First-principles data

With hybrid DFT (HSE06), we obtain for BaCo2NbN3 (No. 11) a theoretical density of 6.56 g/cm3.
With DFT (r2SCAN), we obtain for Ni6Ir (No. 5) (without spin polarization) a theoretical density of 11.74 g/cm3, a cohesion energy of 4.93 eV atom⁻¹ and a DOS at the Fermi level of 2.103 per eV per atom.
With r²SCAN+rVV10, we obtain for Y2ScNi2Bi5 (No. 12) a theoretical density of 8.98 g/cm3, a formation energy ΔE_cp relative to the most competing phases of 23 meV atom⁻¹, a cohesion energy of 4.19 eV atom⁻¹ and a DOS at the Fermi level of 0.13 per eV per atom.
Calculations on Li2BaFeAlAs3 (Pmmn) with DFT (r2SCAN) yield a theoretical density of 4.64 g/cm3, a formation energy ΔE_cp relative to the most competing phases of 8 meV atom⁻¹, a cohesion energy of 3.60 eV atom⁻¹ and a DOS at the Fermi level of 0.01 per eV per atom.
Calculations on ScGaSiO5 (No. 14) with DFT (r2SCAN) yield a theoretical density of 3.76 g/cm3, a formation energy ΔE_cp relative to the most competing phases of 48 meV atom⁻¹ and a cohesion energy of 6.19 eV atom⁻¹.
Calculations on Cs2Ag2ZnBi2 (No. 12) with DFT (r2SCAN) yield a theoretical density of 5.58 g/cm3 and a cohesion energy of 2.11 eV atom⁻¹.
Calculations on kappa-Al2O3 with DFT (r2SCAN) yield a theoretical density of 3.77 g/cm3, a formation energy ΔE_cp relative to the most competing phases of 24 meV atom⁻¹ and a cohesion energy of 6.43 eV atom⁻¹. Measurements on it find a density of 3.72 g/cm³ (κ). Measurements on Al2O3 (phase not stated) find a cohesive energy of 6.386 eV per atom (heats of formation).
Calculations on CoRuO2(BO3) (No. 14) with r²SCAN+U yield a theoretical density of 5.55 g/cm3 and a formation energy ΔE_cp relative to the most competing phases of 84 meV atom⁻¹.
With DFT (r2SCAN), we obtain for K4CdAsP (No. 160) a theoretical density of 2.39 g/cm3, a formation energy ΔE_cp relative to the most competing phases of 1 meV atom⁻¹ and a cohesion energy of 2.05 eV atom⁻¹.
Calculations on Mn2Rh3O7(OH) (No. 11) with DFT (r2SCAN) yield a theoretical density of 6.46 g/cm3, a formation energy ΔE_cp relative to the most competing phases of 38 meV atom⁻¹, a cohesion energy of 4.74 eV atom⁻¹ and a DOS at the Fermi level of 0.09 per eV per atom.
Calculations on Cu2Sb (No. 160) (without spin polarization) with r²SCAN+rVV10 yield a theoretical density of 7.82 g/cm3, a cohesion energy of 3.64 eV atom⁻¹ and a DOS at the Fermi level of 0.281 per eV per atom. When Cu2Sb (P4/nmm) is measured, the density is 8.339 g/cm³.
Calculations on Li2CrNbV2O8 (No. 15) with DFT (r2SCAN) yield a theoretical density of 4.38 g/cm3, a formation energy ΔE_cp relative to the most competing phases of 32 meV atom⁻¹ and a cohesion energy of 5.84 eV atom⁻¹.
With r²SCAN+rVV10, we obtain for RhSbTeO6 (No. 14) a theoretical density of 6.75 g/cm3, a formation energy ΔE_cp relative to the most competing phases of 52 meV atom⁻¹ and a cohesion energy of 4.37 eV atom⁻¹.
With r²SCAN+rVV10, we obtain for MgGe2Se5 (No. 62) a theoretical density of 4.48 g/cm3, a formation energy ΔE_cp relative to the most competing phases of 37 meV atom⁻¹ and a cohesion energy of 3.50 eV atom⁻¹.
With DFT (r2SCAN), we obtain for Zr2CrAg (No. 129) a theoretical density of 7.41 g/cm3, a formation energy ΔE_cp relative to the most competing phases of 34 meV atom⁻¹, a cohesion energy of 4.47 eV atom⁻¹ and a DOS at the Fermi level of 0.64 per eV per atom.
Calculations on MgAuScSiS4 (P-1) with r²SCAN+rVV10 yield a theoretical density of 4.32 g/cm3, a formation energy ΔE_cp relative to the most competing phases of 111 meV atom⁻¹, a cohesion energy of 4.61 eV atom⁻¹ and a DOS at the Fermi level of 0.11 per eV per atom.
With DFT (r2SCAN), we obtain for Co3S4 (Fd-3m) a theoretical density of 4.80 g/cm3, a formation energy ΔE_cp relative to the most competing phases of -43 meV atom⁻¹ and a cohesion energy of 4.23 eV atom⁻¹. Experimentally, it has a density of 4.86 g/cm³ (linneite, cubic).
With r²SCAN+rVV10, we obtain for AuScTe3 (No. 12) a theoretical density of 6.97 g/cm3, a formation energy ΔE_cp relative to the most competing phases of 84 meV atom⁻¹, a cohesion energy of 3.78 eV atom⁻¹ and a DOS at the Fermi level of 0.15 per eV per atom.
Calculations on Pd7In5 (No. 2) with DFT (r2SCAN) yield a theoretical density of 10.73 g/cm3, a cohesion energy of 3.95 eV atom⁻¹ and a DOS at the Fermi level of 0.361 per eV per atom.
Calculations on Ti2NiB3 (No. 164) with DFT (r2SCAN) yield a theoretical density of 5.27 g/cm3, a formation energy ΔE_cp relative to the most competing phases of 167 meV atom⁻¹, a cohesion energy of 6.21 eV atom⁻¹ and a DOS at the Fermi level of 0.31 per eV per atom.
With DFT (r2SCAN), we obtain for HP3-SiS2 (without spin polarization) a theoretical density of 2.28 g/cm3 and a cohesion energy of 4.26 eV atom⁻¹. In the lab, SiS2 (Ibam) shows a cohesive energy of 4.21 eV per atom (heats of formation). In the lab, SiS2 (orthorhombic, Ibam) shows a density of 2.02 g/cm³.
With r²SCAN+rVV10, we obtain for Ag3ScZrTe5 (No. 12) a theoretical density of 6.65 g/cm3, a formation energy ΔE_cp relative to the most competing phases of 9 meV atom⁻¹ and a cohesion energy of 3.93 eV atom⁻¹.
Calculations on Co3Rh2Pt (No. 63) with DFT (r2SCAN) yield a theoretical density of 12.39 g/cm3, a cohesion energy of 5.14 eV atom⁻¹ and a DOS at the Fermi level of 0.857 per eV per atom.
Calculations on Mg3TiSe5 (No. 11) with r²SCAN+rVV10 yield a theoretical density of 4.45 g/cm3, a formation energy ΔE_cp relative to the most competing phases of 58 meV atom⁻¹ and a cohesion energy of 4.01 eV atom⁻¹.
Calculations on CsFe12Si16O48 (No. 1) with r²SCAN+U+rVV10 yield a theoretical density of 3.41 g/cm3 and a formation energy ΔE_cp relative to the most competing phases of 34 meV atom⁻¹.
With DFT (r2SCAN), we obtain for Zn3PtO5 (No. 12) a theoretical density of 8.07 g/cm3, a formation energy ΔE_cp relative to the most competing phases of 89 meV atom⁻¹ and a cohesion energy of 3.93 eV atom⁻¹.
With r²SCAN+rVV10, we obtain for (BF3)(PF3) (No. 4) a theoretical density of 2.26 g/cm3, a formation energy ΔE_cp relative to the most competing phases of 21 meV atom⁻¹ and a cohesion energy of 4.65 eV atom⁻¹.
With r²SCAN+rVV10, we obtain for Bi2Al4O8(O2) (No. 55) a theoretical density of 6.33 g/cm3, a formation energy ΔE_cp relative to the most competing phases of 67 meV atom⁻¹ and a cohesion energy of 5.52 eV atom⁻¹.
With r²SCAN+rVV10, we obtain for YBiSnO6 (No. 150) a theoretical density of 7.08 g/cm3, a formation energy ΔE_cp relative to the most competing phases of 39 meV atom⁻¹ and a cohesion energy of 5.19 eV atom⁻¹.
With DFT (r2SCAN), we obtain for CuSc2TaN4 (No. 61) a theoretical density of 6.77 g/cm3, a formation energy ΔE_cp relative to the most competing phases of 39 meV atom⁻¹ and a cohesion energy of 6.36 eV atom⁻¹.
Calculations on VO2 (Cmcm) with r²SCAN+U yield a theoretical density of 3.86 g/cm3 and a formation energy ΔE_cp relative to the most competing phases of 25 meV atom⁻¹. When VO2 (P21/c) is measured, the density is 4.65 g/cm³.
With r²SCAN+rVV10, we obtain for TcCCl7 (No. 2) a theoretical density of 2.78 g/cm3, a formation energy ΔE_cp relative to the most competing phases of 8 meV atom⁻¹ and a cohesion energy of 3.32 eV atom⁻¹.